Simulation summary

* TaF4(CO)⁻ formation by electron attachment to gas-phase TaF5(CO) with loss of a neutral fluorine atom: r²SCAN-D4//ωB97X-D3(BJ) (remark: not checked against measurements) thermodynamic threshold energy at 0 K 3.47 eV